Relaxed structures from a DFT study of O on S's site at the S core of the 30° Shockley partial in ZnS (F-43m)

They can include metastable forms and reference structures, such as a clean host or a free molecule. Learned potentials proposed many of the starting structures, and made any amorphous part.

The defect in the dipole's cell (OS287Zn288, charge +3, net moment 1 μB), relaxed in r2SCAN:
576
Lattice="20.4859 -18.6917 0.9476 19.2474 18.6917 -1.1336 0 0 15.2456" pbc="T T T"
Zn 12.672 9.684 -0.46
Zn 25.898 9.744 -0.526
S 12.695 12.035 -0.459
S 25.894 12.065 -0.485
S 21.546 5.825 -0.361
Zn 17.101 6.567 -0.36
Zn 23.728 6.628 -0.421
S 17.094 8.905 -0.396
S 23.712 8.951 -0.44
Zn 19.296 9.699 -0.393
S 19.315 12.036 -0.376
Zn 14.914 12.8 -0.387
Zn 21.513 12.832 -0.406
Zn 21.609 3.5 -0.275
S 21.568 15.168 -0.343
Zn 17.186 15.935 -0.302
S 24.019 -0.403 -0.068
Zn 19.62 0.377 -0.088
Zn 26.151 0.441 -0.102
S 21.999 -3.505 0.103
Zn 17.539 -2.751 0.129
Zn 24.197 -2.741 0.118
Zn 13.136 0.374 0.13
S 15.339 -3.541 0.234
S 28.752 -3.443 0.22
Zn 15.459 -5.864 0.26
Zn 28.74 -5.827 0.307
S 13.247 -6.581 0.411
Zn 30.994 -2.775 0.541
Zn 8.84 -5.893 0.555
S 35.45 -3.546 0.627
S 8.902 -3.567 0.669
Zn 11.152 -3.023 0.705
Zn 4.515 -2.722 0.733
S 4.627 -0.383 0.826
S 31.183 -0.397 0.811
S 37.788 -0.415 0.757
Zn 35.615 0.384 0.804
Zn 2.437 0.406 0.895
Zn 8.892 0.406 0.859
S 35.752 2.714 0.985
S 9.298 2.684 1.15
Zn 4.826 3.524 1.066
Zn 31.47 3.609 1.116
S 11.004 -0.649 1.247
S 31.445 5.909 1.186
Zn 7.108 6.616 1.222
Zn 29.257 0.632 1.32
S 29.255 2.878 1.35
Zn 11.556 3.401 1.448
S 11.554 5.749 1.408
Zn 27.024 6.699 1.357
S 27.031 9.014 1.369
Zn 24.793 12.836 1.429
S 24.855 5.863 1.481
Zn 13.768 6.549 1.495
Zn 20.424 6.596 1.542
S 13.775 8.894 1.453
S 20.405 8.926 1.512
Zn 15.985 9.68 1.505
Zn 22.598 9.72 1.47
S 16.011 12.023 1.518
S 22.604 12.05 1.494
Zn 18.218 12.813 1.533
S 16.101 2.662 1.608
S 22.728 2.716 1.64
Zn 18.299 3.473 1.636
Zn 24.883 3.545 1.559
S 18.228 5.802 1.552
S 18.275 15.153 1.597
Zn 20.481 15.956 1.573
S 20.716 -0.405 1.843
S 27.325 -0.382 1.83
Zn 16.402 0.347 1.841
Zn 22.889 0.392 1.82
S 14.263 -0.544 1.923
S 23.098 -15.953 2.014
S 18.669 -3.516 2.027
S 25.354 -3.487 2.042
Zn 20.865 -2.736 1.996
Zn 18.713 -15.179 2.058
S 18.767 -12.848 2.132
S 25.377 -12.834 2.101
Zn 20.971 -12.059 2.098
S 20.99 -9.723 2.124
Zn 23.194 -8.946 2.123
S 23.188 -6.603 2.095
Zn 18.752 -5.85 2.105
Zn 25.392 -5.84 2.127
Zn 14.079 -2.92 2.121
Zn 27.566 -2.751 2.089
Zn 14.406 -12.023 2.219
S 27.623 -9.729 2.181
Zn 16.591 -8.948 2.18
S 16.554 -6.621 2.173
S 29.853 -6.611 2.231
S 14.382 -9.702 2.267
Zn 29.838 -8.975 2.278
Zn 12.183 -5.709 2.306
O 12.182 -3.675 2.287
Zn 9.99 -8.906 2.395
S 10.002 -6.574 2.442
Zn 32.078 -5.882 2.389
S 32.117 -3.521 2.45
Zn 34.358 -2.771 2.536
S 5.573 -3.527 2.633
Zn 7.756 -2.777 2.557
S 7.759 -0.425 2.686
S 34.492 -0.422 2.698
Zn 32.36 0.43 2.739
Zn 38.899 0.387 2.669
S 1.353 -0.395 2.806
Zn 5.614 0.437 2.772
Zn 34.699 3.529 2.9
S 5.927 2.747 2.982
S 32.485 2.742 3.004
Zn 8.167 3.493 3.042
S 8.217 5.823 3.137
Zn 30.347 6.687 3.105
Zn 28.117 3.643 3.267
S 28.141 5.934 3.251
Zn 10.444 6.561 3.295
S 10.457 8.915 3.25
Zn 25.901 9.752 3.283
S 25.902 12.074 3.32
S 11.091 -0.677 3.361
S 12.767 2.638 3.389
S 14.904 5.79 3.411
Zn 23.728 6.63 3.389
S 17.097 8.913 3.415
S 23.714 8.954 3.369
Zn 12.672 9.682 3.351
Zn 19.299 9.702 3.419
S 12.695 12.033 3.351
S 19.315 12.038 3.436
Zn 14.914 12.799 3.423
Zn 21.512 12.832 3.408
S 26.004 2.748 3.468
Zn 14.977 3.463 3.49
Zn 21.607 3.5 3.537
S 21.546 5.826 3.45
Zn 17.112 6.578 3.451
S 21.562 15.167 3.473
Zn 17.185 15.935 3.509
S 19.425 2.701 3.557
S 24.018 -0.403 3.739
Zn 13.187 0.374 3.745
Zn 19.612 0.378 3.745
Zn 26.151 0.441 3.706
S 17.429 -0.416 3.79
Zn 22 -15.17 3.926
S 21.997 -3.505 3.91
Zn 11.194 -3.035 3.923
Zn 17.527 -2.746 3.906
Zn 24.196 -2.741 3.929
S 19.793 -15.969 3.956
S 22.066 -12.836 4
Zn 17.683 -12.06 4.044
Zn 24.275 -12.055 4.009
S 24.305 -9.714 4.031
Zn 19.887 -8.951 4.032
S 19.864 -6.616 4.01
S 26.526 -6.59 4.044
Zn 22.064 -5.844 3.994
S 15.321 -3.537 3.997
S 28.752 -3.444 4.032
S 15.476 -12.838 4.111
S 17.685 -9.73 4.078
Zn 26.515 -8.944 4.079
Zn 15.454 -5.864 4.091
Zn 28.739 -5.827 4.119
Zn 13.273 -8.915 4.171
S 13.24 -6.58 4.19
S 11.078 -9.691 4.288
Zn 8.846 -5.868 4.355
S 8.938 -3.542 4.379
S 35.45 -3.547 4.439
Zn 30.994 -2.775 4.353
Zn 8.904 0.419 4.494
Zn 4.507 -2.726 4.558
S 31.184 -0.397 4.623
S 37.788 -0.414 4.567
Zn 35.615 0.385 4.614
S 4.608 -0.389 4.685
Zn 2.425 0.408 4.734
S 35.751 2.717 4.796
S 9.344 2.657 4.933
Zn 4.82 3.526 4.893
Zn 31.469 3.606 4.926
S 31.444 5.905 4.994
Zn 7.106 6.619 5.037
Zn 29.255 0.629 5.128
S 29.253 2.875 5.16
S 11.562 5.746 5.215
Zn 27.017 6.684 5.168
S 27.011 8.994 5.18
Zn 24.81 12.855 5.239
Zn 11.602 3.394 5.254
S 24.848 5.856 5.292
Zn 13.773 6.551 5.307
S 13.776 8.897 5.264
S 20.411 8.933 5.322
Zn 15.986 9.682 5.317
Zn 22.604 9.729 5.28
S 16.01 12.025 5.33
S 22.618 12.061 5.303
Zn 18.217 12.813 5.346
S 16.101 2.693 5.425
Zn 24.882 3.539 5.369
S 18.233 5.81 5.364
Zn 20.429 6.602 5.354
S 18.271 15.152 5.409
Zn 20.476 15.952 5.389
S 22.727 2.713 5.45
Zn 18.304 3.48 5.451
S 27.322 -0.383 5.64
Zn 22.897 0.391 5.631
S 14.074 -0.42 5.74
S 20.728 -0.409 5.653
Zn 16.284 0.376 5.666
S 23.093 -15.952 5.83
S 18.658 -3.513 5.818
Zn 20.857 -2.741 5.8
Zn 18.712 -15.177 5.869
S 18.765 -12.846 5.944
S 25.376 -12.832 5.917
Zn 20.97 -12.057 5.91
S 20.988 -9.721 5.937
Zn 23.193 -8.945 5.934
S 23.185 -6.602 5.906
Zn 18.753 -5.845 5.913
Zn 25.391 -5.841 5.939
S 25.352 -3.487 5.853
Zn 14.275 -2.756 5.923
Zn 27.564 -2.752 5.9
Zn 14.405 -12.028 6.024
S 27.623 -9.727 5.992
Zn 16.588 -8.953 5.989
S 16.558 -6.624 5.985
S 29.854 -6.611 6.042
S 12.082 -3.503 6.034
S 14.38 -9.708 6.06
Zn 29.839 -8.974 6.09
Zn 12.143 -5.844 6.122
Zn 9.966 -8.94 6.208
Zn 32.079 -5.881 6.2
S 9.95 -6.621 6.252
S 32.118 -3.521 6.261
Zn 34.36 -2.77 6.348
Zn 7.848 -2.75 6.329
S 5.634 -3.505 6.426
S 7.98 -0.408 6.454
S 34.494 -0.421 6.511
Zn 38.885 0.39 6.484
S 1.333 -0.4 6.625
Zn 5.765 0.4 6.565
Zn 32.361 0.429 6.551
Zn 34.698 3.531 6.712
S 5.956 2.728 6.781
S 32.485 2.741 6.815
Zn 8.189 3.478 6.842
S 8.225 5.818 6.935
Zn 30.344 6.673 6.916
Zn 28.115 3.635 7.079
S 28.137 5.925 7.062
Zn 10.449 6.562 7.103
S 10.46 8.917 7.059
Zn 25.893 9.745 7.096
S 25.891 12.064 7.135
S 12.748 2.653 7.216
S 14.903 5.794 7.226
Zn 23.728 6.628 7.201
S 17.099 8.917 7.226
S 23.707 8.95 7.181
Zn 12.673 9.685 7.163
Zn 19.301 9.706 7.229
S 12.697 12.036 7.163
S 19.32 12.042 7.246
Zn 14.915 12.801 7.236
Zn 21.518 12.836 7.216
S 26.001 2.743 7.28
Zn 14.962 3.462 7.311
Zn 21.612 3.502 7.348
S 21.547 5.827 7.261
Zn 17.111 6.581 7.263
S 21.58 15.171 7.276
Zn 17.188 15.936 7.325
S 19.432 2.707 7.368
Zn 19.61 0.384 7.537
Zn 26.149 0.437 7.519
S 17.431 -0.409 7.557
S 24.016 -0.404 7.554
Zn 21.996 -15.169 7.74
S 21.991 -3.504 7.719
Zn 17.568 -2.737 7.73
Zn 24.191 -2.743 7.739
Zn 13.018 0.371 7.682
S 19.789 -15.968 7.769
S 22.065 -12.834 7.812
Zn 24.273 -12.051 7.822
S 24.305 -9.711 7.843
Zn 19.882 -8.948 7.844
S 19.859 -6.612 7.823
Zn 22.06 -5.843 7.806
S 15.38 -3.522 7.818
S 28.752 -3.444 7.843
S 15.472 -12.834 7.923
Zn 17.681 -12.058 7.857
S 17.679 -9.727 7.892
Zn 26.516 -8.944 7.891
S 26.526 -6.59 7.855
Zn 15.448 -5.852 7.889
Zn 28.74 -5.828 7.93
Zn 13.282 -8.959 7.981
S 13.256 -6.637 7.995
S 11.075 -9.709 8.097
Zn 11.03 -2.835 8.067
Zn 8.841 -5.884 8.177
S 8.844 -3.564 8.244
Zn 30.994 -2.776 8.164
S 35.452 -3.545 8.252
Zn 4.533 -2.722 8.351
S 11.031 -0.562 8.401
S 31.184 -0.398 8.434
S 37.788 -0.413 8.385
Zn 8.961 0.416 8.449
Zn 35.615 0.386 8.429
S 4.638 -0.384 8.452
Zn 2.449 0.405 8.522
S 35.75 2.718 8.608
Zn 4.833 3.521 8.688
Zn 31.469 3.603 8.738
S 9.302 2.711 8.77
S 31.443 5.902 8.808
Zn 7.114 6.611 8.839
Zn 29.255 0.626 8.942
S 29.253 2.873 8.972
S 11.56 5.763 9.03
Zn 27.014 6.675 8.98
S 27.004 8.984 8.992
Zn 11.562 3.407 9.066
S 24.845 5.852 9.104
Zn 13.772 6.559 9.118
S 13.779 8.905 9.076
S 20.409 8.935 9.135
Zn 15.99 9.686 9.129
Zn 22.602 9.727 9.092
S 16.016 12.029 9.141
S 22.61 12.056 9.117
Zn 24.8 12.847 9.051
S 16.119 2.704 9.234
Zn 24.88 3.535 9.182
S 18.238 5.82 9.175
Zn 20.433 6.606 9.165
Zn 18.224 12.817 9.157
S 18.286 15.157 9.22
Zn 20.498 15.956 9.198
S 22.725 2.713 9.264
Zn 18.313 3.493 9.261
Zn 22.885 0.39 9.442
S 14.235 -0.427 9.548
S 20.712 -0.403 9.464
S 27.323 -0.386 9.451
Zn 16.381 0.388 9.47
S 23.103 -15.954 9.634
S 18.672 -3.507 9.647
Zn 20.867 -2.735 9.618
Zn 18.712 -15.178 9.683
S 25.382 -12.835 9.721
Zn 20.969 -12.057 9.722
S 20.987 -9.721 9.747
Zn 23.192 -8.946 9.746
S 23.185 -6.603 9.717
Zn 18.746 -5.841 9.727
Zn 25.39 -5.841 9.749
S 25.35 -3.488 9.663
Zn 14.294 -2.754 9.74
Zn 27.563 -2.754 9.711
S 18.764 -12.846 9.755
Zn 14.405 -12.03 9.843
S 27.625 -9.731 9.801
Zn 16.582 -8.944 9.803
S 16.547 -6.613 9.797
S 14.378 -9.71 9.891
Zn 29.84 -8.976 9.9
S 29.854 -6.612 9.853
Zn 12.164 -5.938 9.933
S 12.156 -3.638 9.936
Zn 9.96 -8.961 10.017
Zn 32.079 -5.882 10.012
S 9.951 -6.647 10.064
S 32.117 -3.521 10.073
Zn 34.359 -2.77 10.159
Zn 7.782 -2.726 10.169
S 5.593 -3.517 10.253
S 7.824 -0.392 10.303
S 34.491 -0.421 10.322
Zn 38.908 0.386 10.294
S 1.365 -0.395 10.433
Zn 5.675 0.424 10.39
Zn 32.359 0.43 10.363
Zn 34.697 3.531 10.525
S 5.93 2.746 10.601
S 32.484 2.742 10.629
Zn 8.165 3.497 10.663
Zn 30.345 6.672 10.73
S 8.219 5.832 10.759
Zn 28.116 3.635 10.891
S 28.138 5.925 10.874
Zn 10.447 6.564 10.919
S 10.46 8.919 10.874
Zn 25.893 9.746 10.907
S 25.893 12.066 10.945
S 12.766 2.669 11.014
S 14.909 5.804 11.036
Zn 23.727 6.628 11.013
S 17.101 8.92 11.039
S 23.708 8.951 10.994
Zn 12.674 9.685 10.975
Zn 19.303 9.708 11.042
S 12.697 12.036 10.975
Zn 14.916 12.801 11.046
Zn 21.519 12.837 11.031
S 26.002 2.743 11.092
Zn 14.97 3.475 11.111
S 21.545 5.827 11.075
Zn 17.115 6.585 11.074
S 19.321 12.043 11.06
S 21.583 15.171 11.099
Zn 17.189 15.936 11.13
S 19.428 2.707 11.183
Zn 21.609 3.502 11.162
Zn 26.15 0.437 11.329
S 11.022 -0.571 11.44
S 17.432 -0.407 11.408
S 24.017 -0.405 11.361
Zn 13.098 0.382 11.403
Zn 19.611 0.384 11.366
Zn 22.006 -15.173 11.548
S 21.994 -3.505 11.535
S 19.797 -15.97 11.578
S 22.069 -12.837 11.621
Zn 24.279 -12.058 11.63
S 19.86 -6.613 11.631
Zn 22.061 -5.843 11.616
Zn 17.572 -2.735 11.557
Zn 24.194 -2.743 11.552
S 15.472 -12.835 11.74
Zn 17.68 -12.058 11.668
S 17.679 -9.728 11.701
S 24.306 -9.715 11.652
Zn 19.882 -8.949 11.654
Zn 26.517 -8.947 11.699
S 26.526 -6.592 11.665
Zn 15.446 -5.848 11.711
Zn 28.739 -5.828 11.741
S 15.382 -3.517 11.66
S 28.751 -3.444 11.654
Zn 13.282 -8.953 11.819
Zn 11.042 -2.831 11.841
S 11.076 -9.709 11.911
S 13.255 -6.631 11.857
Zn 8.843 -5.881 11.978
S 8.854 -3.559 12.049
Zn 30.993 -2.775 11.976
S 35.453 -3.545 12.061
Zn 4.537 -2.725 12.185
S 31.182 -0.398 12.246
S 37.789 -0.414 12.187
Zn 9.05 0.4 12.165
Zn 35.617 0.386 12.236
S 4.643 -0.387 12.309
Zn 2.453 0.403 12.356
S 35.753 2.717 12.418
Zn 4.827 3.522 12.511
S 9.312 2.693 12.574
Zn 31.469 3.606 12.552
S 31.443 5.905 12.623
Zn 7.108 6.62 12.658
Zn 29.254 0.629 12.755
S 29.253 2.876 12.786
S 11.561 5.75 12.845
Zn 27.017 6.682 12.79
S 27.012 8.992 12.802
Zn 11.56 3.394 12.853
S 24.849 5.855 12.915
Zn 13.771 6.55 12.93
S 13.777 8.897 12.89
S 20.41 8.933 12.947
Zn 15.986 9.682 12.941
Zn 22.604 9.729 12.905
S 22.619 12.062 12.93
Zn 24.811 12.856 12.862
S 16.094 2.689 13.047
Zn 24.883 3.539 12.993
S 18.23 5.809 12.988
Zn 20.426 6.601 12.978
S 16.011 12.025 12.953
Zn 18.219 12.812 12.968
S 18.273 15.152 13.031
Zn 20.479 15.952 13.007
S 22.729 2.713 13.075
Zn 18.297 3.478 13.074
S 20.733 -0.41 13.273
S 27.321 -0.384 13.264
Zn 16.29 0.369 13.288
Zn 22.9 0.391 13.253
Zn 20.865 -2.741 13.434
S 14.087 -0.425 13.399
S 23.099 -15.954 13.452
Zn 18.715 -15.178 13.49
S 25.379 -12.834 13.54
Zn 20.972 -12.059 13.53
S 23.186 -6.603 13.527
Zn 18.756 -5.847 13.539
S 18.669 -3.516 13.473
S 25.352 -3.488 13.475
Zn 27.564 -2.752 13.522
S 18.766 -12.846 13.564
S 20.989 -9.722 13.556
S 27.623 -9.726 13.615
Zn 16.588 -8.953 13.615
Zn 23.194 -8.946 13.555
S 16.561 -6.625 13.604
Zn 25.391 -5.842 13.56
Zn 14.279 -2.755 13.562
Zn 14.405 -12.028 13.661
S 14.381 -9.708 13.718
Zn 29.839 -8.973 13.712
S 29.854 -6.609 13.665
Zn 9.967 -8.943 13.825
Zn 32.079 -5.881 13.823
Zn 12.141 -5.839 13.754
S 12.083 -3.493 13.846
S 9.951 -6.624 13.877
S 32.118 -3.52 13.884
Zn 7.858 -2.751 14.001
Zn 34.36 -2.77 13.969
S 5.641 -3.502 14.079
S 8.013 -0.405 14.116
S 34.494 -0.421 14.132
Zn 38.889 0.389 14.103
S 1.337 -0.4 14.24
Zn 5.788 0.4 14.197
Zn 32.361 0.43 14.174
Zn 34.7 3.529 14.336
S 5.952 2.729 14.412
S 32.486 2.742 14.44
Zn 8.177 3.492 14.467
Zn 30.347 6.687 14.542
S 8.22 5.826 14.569
Zn 28.116 3.643 14.704
S 28.141 5.934 14.687
Zn 10.444 6.563 14.726
S 10.458 8.917 14.685
S 12.714 2.6 14.849
S 14.892 5.771 14.85
S 26.004 2.748 14.905
Zn 14.941 3.436 14.929
S 19.428 2.7 14.99
S 17.444 -0.425 15.175
S 19.791 -15.968 15.39
Zn 21.998 -15.17 15.359
S 22.066 -12.835 15.433
Zn 24.273 -12.051 15.442
S 19.864 -6.616 15.446
Zn 22.064 -5.844 15.429
Zn 17.684 -12.06 15.479
S 17.685 -9.73 15.514
S 24.305 -9.711 15.464
Zn 19.887 -8.952 15.466
Zn 26.516 -8.944 15.513
S 26.526 -6.589 15.477
S 15.476 -12.838 15.551
Zn 13.274 -8.917 15.629
S 11.078 -9.691 15.723
